## InGaZnO4 (amorphous, low density, 4.75 g/cm³), hydroxyl's O at an O vacancy holding two H (charge +2)
LAK on r2SCAN geometries results
remark: such values missed their lab check; a learned potential made the glass; some sites include a lasting rearrangement of the glass
size of the quadrupole coupling C_Q of ¹⁷O (mean over 8 sites): 6.60 MHz
size of the quadrupole coupling C_Q of ¹⁷O (lowest of 8 sites): 3.94 MHz
size of the quadrupole coupling C_Q of ¹⁷O (highest of 8 sites): 7.86 MHz
scatter (1σ) of the size of the quadrupole coupling C_Q of ¹⁷O (over 8 sites): 1.27 MHz